Simulation summary

DFT-PBEsol run on TaMoCo2 in Cmmm, Pd substituting for Co, 12.5% Pd finished: density of states within about 0.4 eV of the Fermi level = 0.929 states/eV per atom
DFT-r2SCAN run on (11-20) AlCo2 surface in P-3m1, no. 164, 7.9 Å thick layer (remark: doubtful: it includes the strain energy of another functional's geometry) finished: surface energy = 2.2 J/m²
DFT-r2SCAN run on Al5GaP3As3 in P3m1, no. 156, neutral P self-interstitial (P(i)), supercell of 48 atoms finished: largest shift of a host atom = 1.105 Å
LAK run on Mg4SSeTe2 in Pmm2, no. 25 finished: electron effective mass = 0.29 electron masses
DFT-PBE run on (100) In5P2As2Sb surface in I-4m2, no. 119, 4.3 Å thick layer finished: electron affinity = 3.6 eV
PET-OMAD-S (machine-learned potential) run on Sn2GeSi in P3m1, no. 156 finished: shear modulus (Hill average) = 19.79 GPa, Young's modulus (Hill average) = 52.56 GPa, elastic constant C11 = 73.50 GPa, elastic constant C12 = 36.12 GPa, elastic constant C13 = 35.26 GPa, elastic constant C33 = 103.5 GPa
DFT (LDA) run on Ni2CoS4 in I41/amd, no. 141 finished: density of states within about 0.4 eV of the Fermi level = 0.515 states/eV per atom
SevenNet-l3i5 (machine-learned potential) run on GaIn3As2Sb2 in Pm, no. 6 finished: formation energy = 0.0 eV per atom
DFT-r2SCAN run on TaAgS3 in Cmcm, no. 63, neutral Ag vacancy (V(Ag)), supercell of 30 atoms finished: density of states within about 0.4 eV of the Fermi level = 0.226 states/eV per atom
PET-OMAD-S (machine-learned potential) run on rock-salt ZnO in Fm-3m, (001) surface, 6.4 Å film finished: surface energy = 0.7 J/m²
DFT-PBE run on Hf2CN in P4/mmm, no. 123 finished: lattice constant a = 3.247 Å, lattice constant c = 4.589 Å
DFT-PBE run on MoSeS, freestanding sheet finished: calculated band gap = 1.5 eV
DFT (LDA) run on (001) rutile IrO2 surface, 6.3 Å thick layer finished: surface energy = 3.2 J/m²
DFT-PBEsol run on In2B2AsP3 in Pm, no. 6, Cd replacing In (Cd(In)) (next to 4 P), 25% Cd-doped finished: calculated gap between filled and empty levels = 0.000 eV
PBE+D3(BJ) run on (11-20) CuPt-ordered AlInP2 surface, 4.0 Å thick layer (remark: doubtful: it includes the strain energy of another functional's geometry) finished: surface energy = 0.8 J/m²
SCAN run on InLi in Pm-3m, no. 221, neutral Li-on-In antisite defect (Li(In)), supercell size: 32 atoms, chemical potential limit: Li-rich (remark: doubtful: it includes the strain energy of another functional's geometry) finished: formation energy = -0.7 eV
DFT-PBE run on Au3Na2, slab cut parallel to the (100) plane, t ≈ 7 Å, outermost Au atoms replaced with Pd finished: work function = 3.9 eV
DFT-PBE run on Zn5SSe2Te2 in R3m, (11-20) surface, 8.3 Å film finished: surface energy = 0.2 J/m²
PBE0@PBE run on SbAsI6 in R3, no. 146, freestanding sheet, 1-layer slab finished: calculated smallest direct gap = 3.504 eV
HSE06@PBE run on (11-20) AlBNP surface in P3m1, no. 156, 9.5 Å thick layer finished: calculated smallest direct gap = 2.398 eV
SevenNet-0+D3(BJ) (machine-learned potential) run on Ti2Si2N4SO in Cm finished: formation energy = -1.5 eV per atom
DFT-r2SCAN run on Ta2HfC3 in C2/m, no. 12 finished: density of states within about 0.4 eV of the Fermi level = 0.257 states/eV per atom
DFT-r2SCAN run on TaW2Mo in Cmm2, (010) surface, 6.8 Å film (remark: doubtful: it includes the strain energy of another functional's geometry) finished: surface energy = 3.2 J/m²
DFT-PBEsol run on ScTaPt2 in Amm2, (010) surface, 8.7 Å film finished: surface energy = 1.9 J/m²